| compound | symmetry | case | method | result | measured |
|---|---|---|---|---|---|
| Pt2Pd3Si4 | P3m1 | at 2.5 GPa | LDA | density of states N(E) averaged over approximately EF ± 0.2 eV 0.391 states/eV per atom | - |
| UGeSe | I4/mmm, tetragonal | - | LDA+SOC | density of states N(E) averaged over approximately EF ± 0.2 eV 1.575 states/eV per atom; highest spin magnetic moment among all atomic sites 1.101 μB; maximum on-site orbital magnetic moment (absolute value) 1.697 μB | ordered moment 0.3 μB (UGeTe type, for U) |